DFT results

## TaNbAl6 (C2/m), (010) surface, 5.7 Å film
DFT (PBEsol) results
density of states within about 0.2 eV of the Fermi level: 0.657 states/eV per atom

## rhombohedral GST124 (R3m), neutral O interstitial, 28-site supercell, all Δμ = 0 relative to the elemental phases
rev-vdW-DF2 results
formation energy: -1.0 eV

## trigonal In4TeSeS2 (P3m1)
PBE+D3(BJ) results
lattice constant a: 4.033 Å
lattice constant c: 16.69 Å

## SnSi5 (P3m1), (11-20) surface, 4.0 Å film, hydrogen-capped
PW91 results
calculated band gap: 2.1 eV